the reaction MoO(OH)F2* + H* → MoOF2* + H2O* on Mo(110) was studied in RPBE//rev-vdW-DF2 (remark: this method puts whole depositions too far uphill), where its ΔE_rxn (species adsorbed separately) equals 0.93 eV.